We ran a collision-limit estimate on ωB97M-V//PBE0-D3(BJ) on the gas-phase reaction P(SiH3)3 → P(SiH3)2 + SiH3 (remark: not checked against measurements) and found that its log10 k_∞ (s⁻¹), upper bound, 200 °C is -15.9, its log10 k_∞ (s⁻¹), upper bound, 300 °C is -9.8 and its log10 k_∞ (s⁻¹), upper bound, 400 °C is -5.6.

We ran a collision-limit estimate on ωB97M(2)//PBE0-D3(BJ) on the gas-phase reaction CrI3 → CrI2 + I (remark: not checked against measurements) and found that its log10 k_∞ (s⁻¹), upper bound, 200 °C is -1.6, its log10 k_∞ (s⁻¹), upper bound, 300 °C is 1.6 and its log10 k_∞ (s⁻¹), upper bound, 400 °C is 3.9.

We ran a collision-limit estimate on PBE0-D3(BJ) on the gas-phase reaction SnMe2F2 → SnMeF2 + Me (remark: not checked against measurements) and found that its log10 k_∞ (s⁻¹), upper bound, 200 °C is -12.4, its log10 k_∞ (s⁻¹), upper bound, 300 °C is -7.0 and its log10 k_∞ (s⁻¹), upper bound, 400 °C is -3.2.

We ran a collision-limit estimate on r2SCAN-D4//PBE0-D3(BJ) on the gas-phase reaction ZrMe(OMe)3 → ZrMe(OMe)2 + OMe (remark: not checked against measurements) and found that its log10 k_∞ (s⁻¹), upper bound, 200 °C is -32.2, its log10 k_∞ (s⁻¹), upper bound, 300 °C is -23.1 and its log10 k_∞ (s⁻¹), upper bound, 400 °C is -16.7.